First-principles data

HSE06 on r2SCAN geometries predicts that an O atom (bonded to 2 Ga and 1 Zn; 3.28 Å from the defect) (the higher in coupling of 2 such) at an O vacancy (charge +2; the missing O was bonded to 2 Ga and 1 Zn; nearest metals Ga at 2.0 Å, Ga at 2.4 Å, Zn at 2.7 Å, Ga at 3.5 Å and Ga at 3.7 Å) in amorphous Ga-Zn oxide (Ga:Zn = 1:1) (remark: such values missed their lab check; a learned potential made the glass) has a quadrupole coupling C_Q of ¹⁷O of 5.35 MHz.